{"formula": "adsorbate-free wurtzite-structure ZnO(10-10)", "case": "ordered monolayer of the alcohol C12H26O (R-OH → RO* + H*, R = dodecyl, H* on a surface anion), packing density 2.98 molecules/nm², 1 per supercell", "xc": "rev-vdW-DF2", "remark": "not checked against measurements", "ΔE_rxn per molecule (vs uncoated surface + gas, negative if favourable) [eV]": -2.29, "areal reaction energy ΔE/A (uncoated surface and gas as reference, ΔE < 0 favorable) [eV/nm²]": -6.8}